First-principles data

Task: estimate the r2SCAN with HSE06 band edges result for the point defect Sb_Si in beta-carborundum (remark: further charges may be stable).
Answer: (1+/0) donor level below the conduction band 0.04 eV

Q: What does HSE06 give for the point defect Liᵢ in cubic gallium monoarsenide?
A: The (1+/0) donor level below the conduction band is 0.00 eV.

Task: estimate the r2SCAN with HSE06 band edges result for La on Zn's site in wurtzite ZnO [P63mc] (remark: further charges may be stable).
Answer: (1+/0) donor level below the conduction band 0.03 eV

Q: What does HSE06 give for the point defect Alᵢ in rutile tin(IV) oxide [P4₂/mnm] (remark: further charges may be stable)?
A: The (3+/2+) triple donor level below the conduction band is 0.22 eV, the (2+/1+) double donor level below the conduction band is 0.10 eV and the (1+/0) donor level below the conduction band is 0.03 eV.